First-principles data

When the (211) surface of La3SbO (Pm-3m) is calculated with r2SCAN+rVV10, the E_surf is 1.0 J/m².
We ran AMSET without the carriers' screening of phonons (r2SCAN's bands fitted to HSE06's, with spin-orbit coupling) on Cd2ZnSe3 (Cmc21) (temperature: 900, bands: hse06, carriers: electrons, doping: 19) and found that its Seebeck coefficient calculated with AMSET at 900 K and an electron concentration of 10¹⁹ cm⁻³ is -189 μV/K, its maximum n-type power factor at 900 K (AMSET) is 4.8 μW/(cm K²), its maximum n-type power factor along the best axis at 900 K (AMSET) is 5.1 μW/(cm K²), its AMSET n-type PF_best/PF_worst at 900 K and the optimal doping for the best axis is 1.1 and its peak dimensionless figure of merit for electron carriers at 900 K with an assumed phonon thermal conductivity κph is 0.33.
We ran Meep, on r2SCAN with the gap of HSE06 on Ba2NpO5 (C2/c) and found that its wire-grid polarisation extinction ratio for 248 nm light is 0.9 dB and its transmittance of the wire-grid polariser at a wavelength of 248 nm is 97 %.
When As1 Cd1 Ge1 P1 Sn1 (P1) is calculated with HSEsol, the volume per atom is 23 Å^3/atom.
We ran r²SCAN on B2 Ta3 (P4/mbm) and found that its compression modulus is 273 GPa.
When C2 Er1 W1 (Pnma) is calculated with r²SCAN, the majority-minus-minority spin polarisation of the current is 0.00 %, the minimum plasma energy ħω_p over all directions is 2.59 eV, the intraband plasma frequency maximised over crystal directions is 3.84 eV, the ρλ product is 21.4 10⁻¹⁶ Ω m², the resistivity × electron MFP, best axis is 17.0 10⁻¹⁶ Ω m² and the ρ0λ along the worst transport axis is 31.4 10⁻¹⁶ Ω m².
We ran PBEsol, with HSE06's band energies on Nb1 O4 Rb1 Tl2 (Imm2) and found that its valley factor for conduction electrons is 1.3.
We ran r²SCAN on the (112) surface of Pr2Pd4P3 (I-4m2) and found that its E_surf is 1.2 J/m².
When Al1 O4 Sr2 (I4/mmm) is calculated with r²SCAN, the compression modulus is 126 GPa.
We ran phonons alone in r2SCAN, at 300 K on Co1 In5 Sm1 (P4/mmm) and found that its electron mean free path λ (300 K) is 15.3 nm.
We ran HSE06 on Ga1 O3 Y1 (R-3) and found that its HSE06 lattice thermal conductivity in the a direction at 300 K from the phonon BTE is 5.77 W m⁻¹ K⁻¹, its κL along b at 300 K (BTE, HSE06) is 5.77 W m⁻¹ K⁻¹, its component of the lattice thermal conductivity tensor along c at 300 K (DFT-HSE06, BTE) is 6.03 W m⁻¹ K⁻¹, its cutoff MFP giving half of the total lattice thermal conductivity at 300 K by the BTE with the HSE06 hybrid functional is 36.2 nm, its Tr(κL)/3 of the isotope-pure crystal at 300 K from the phonon Boltzmann equation with HSE06 is 5.86 W m⁻¹ K⁻¹ and its HSE06-BTE ratio of four-phonon to total scattering for heat-conducting modes at T = 300 K is 4.6 %.
Experimentally, MgS (Fm-3m) has a cohesive energy of 4 eV per atom (from formation heats). Experimentally, MgS (cubic, Fm-3m) has a density of 2.68 g/cm³ (298 K). We ran r²SCAN on zinc-blende magnesium sulfide and found that its volumetric mass density is 2.07 g/cc, its formation energy ΔEcp relative to the most competing phases is 29 meV atom⁻¹ and its E_coh is 3.97 eV atom⁻¹.
When AgCd2InS4 (I-42m) is calculated with HSE06, the calculated minimum vertical gap between the valence and conduction bands is 1.76 eV.
When Mo3 Te4 (R-3) is calculated with r²SCAN, the compression modulus is 37 GPa.
We ran HSE06 with spin-orbit coupling where it matters, over all directions on Ba1 In2 Te4 (Cccm) and found that its me* is 0.29 mₑ.
We ran r²SCAN on the (100) surface plane of Nb3 Pd1 (Pm-3n) and found that its electron work function is 4.1 eV.